Computed values

compound, space group, case, theory, remark, result
Pt6GeSi2, P-6, biaxially strained by -1.5% in the (0001) plane, r2SCAN meta-GGA, -, out-of-plane strain ε⊥ for the (0001) orientation 2.357 %
germanium selenide (GeSe), -, "nanosheet, in-plane uniaxial ε = -0.8%, ⊥ shortest lattice translation", optB88-vdW, doubtful, electron affinity 4.04 eV
Ba3ZrSn2O9, P-3m1, -, SevenNet-l3i5 (machine-learned potential), -, bulk modulus K 145 GPa
GaHF2, P4/mmm, -, DFT (PBE), -, direction-averaged optical dielectric constant 3.006